Calculated properties

When IrAgS₂ (P3̄m1, #164) is calculated with PBEsol (remark: without LO-TO splitting), the top zone-centre optical mode is 322 1/cm.
When Fe₂VGe (I4/mmm, #139) is calculated with PET-OMat-S (machine-learned potential), the lowest zone-centre optic mode frequency (negative when imaginary) is 148.3 1/cm.
We ran rev-vdW-DF2 on GeAs₂Te₄ (R3̄m, #166) ((0001) in-plane biaxial strain of +1%) and found that its cell volume per atom is 28.0 Å³/atom.
We ran DSH on C₆H₁₅N₃O₇ (P2₁, #4) (pressure: 3 GPa) and found that its calculated direct gap Eg,dir is 8.425 eV.